DFT results

Crystal	Space group	Theory	Remark	Result
Zn2SnGeN4	Pmn2_1, No. 31	r²SCAN	signs depend on the cell's orientation	piezoelectric strain tensor component d15 -4.8 pC/N; piezoelectric strain tensor component d24 -5.0 pC/N; piezoelectric strain tensor component d31 -1.8 pC/N; piezoelectric strain tensor component d32 -2.2 pC/N; piezoelectric strain tensor component d33 3.6 pC/N
La3ZnAlS7	P6_3, No. 173	r²SCAN	signs depend on the cell's orientation	piezoelectric strain tensor component d14 -0.1 pC/N; piezoelectric strain tensor component d15 4.3 pC/N; piezoelectric strain tensor component d31 15.0 pC/N; piezoelectric strain tensor component d33 -41.3 pC/N
CdBeTe2	Pna2_1, No. 33	r2SCAN+rVV10 and r2SCAN	signs depend on the cell's orientation	piezoelectric strain tensor component d15 3.1 pC/N; piezoelectric strain tensor component d24 2.0 pC/N; piezoelectric strain tensor component d31 0.5 pC/N; piezoelectric strain tensor component d32 0.5 pC/N; piezoelectric strain tensor component d33 -0.3 pC/N
NbP2S6	P1, No. 1	r2SCAN+rVV10 and HSE06	signs depend on the cell's orientation	piezoelectric strain tensor component d31 0.0 pC/N; piezoelectric strain tensor component d32 0.0 pC/N; piezoelectric strain tensor component d33 0.4 pC/N; piezoelectric strain tensor component d34 0.9 pC/N; piezoelectric strain tensor component d35 -0.3 pC/N; piezoelectric strain tensor component d36 -3.1 pC/N